DFT results

ωB97X-D3(BJ) run on gaseous GaMe3(thf), name: trimethyl(tetrahydrofuran)gallium finished: Hirshfeld charge on the Ga atom = 0.40 e, Hirshfeld charge on each methyl ligand = -0.22 e, Hirshfeld charge on the tetrahydrofuran ligand = 0.25 e